Within rigid-ion Morse (force field), anatase-type tin dioxide is found to have an energy relative to the Pbcn structure of 77.00 meV/atom.
Within LAK, CSe2 (Pa-3) (remark: doubtful: it includes the strain energy of another functional's geometry) is found to have an energy relative to the Pbcn structure of -7.70 meV/atom.
rutile-type zirconium dioxide (No. 136) was studied in MACE-MPA-0 (machine-learned potential), where its energy relative to the Pbcn structure equals 17.79 meV/atom.